DFT results

AsBaRb (P6̄2m, no. 189) was studied in DFT-PBEsol (remark: doubtful: the gap is so narrow that the bands may be inverted), where its CBM effective mass equals 0.13 m0.

La₂MgO₅Sr (Immm, no. 71) was studied in DD-r2SCANH, where its theoretical band gap equals 5.03 eV.

Co₂Ni₃Pt₅ (C2/m, no. 12) (under biaxial strain of +1.6% in the (001) plane) was studied in PET-OMat-S (machine-learned potential), where its ΔE vs. the undeformed cell equals 6.435 meV atom⁻¹ and its ⟨σ_∥⟩ (tension positive) equals 4.744 GPa.

Cd₃Pb₂Se₆Sn (P3m1, no. 156) was studied in PET-OMAD-S (machine-learned potential), where its ΔH_f equals -0.48 eV per atom.

Within DFT-HSE06, Cu₂NiSn (P4/mmm, no. 123) (uniaxial strain ∥ [110]: -4.5%, transverse dimensions constant) is found to have a theoretical band gap of 0.00 eV.

Within PET-OMat-S (machine-learned potential), Mg2HgZnTe4 (R3m) (remark: without LO-TO splitting) is found to have a highest Γ-point phonon frequency of 270 cm⁻¹.

Hf2OsSi2 (C2/m) was studied in PET-OMat-S (machine-learned potential) (remark: without LO-TO splitting), where its highest Γ-point phonon frequency equals 448 cm⁻¹.

Mo₂NbW (Fm3̄m, no. 225) was studied in DFT-HSE06 (remark: doubtful: it includes the strain energy of another functional's geometry), where its ΔH_f equals -0.11 eV per atom.